Computed values

Compound	Space group	System	Theory	Remark	Result
CaRh2P2	I4/mmm	Au substituting for Rh, 1 in 10	DFT-LDA	-	density of states N(E) averaged over approximately E_F ± 0.4 eV 0.510 states/eV per atom
Fe2Co5NiPd4	Cm	-	hybrid DFT (HSE06)	doubtful: the cells may be in different spin or electronic states, so their differences needn't come from the stated change	density of states N(E) averaged over approximately E_F ± 0.4 eV 0.314 states/eV per atom; DOS spin polarization near E_F -35.91 %